Computed values

When fluorite-type AuIn2 is calculated with LAK, the density of states within about 0.2 eV of the Fermi level is 0.356 states/eV per atom and the mean Fermi velocity is 11.56 10⁵ m/s.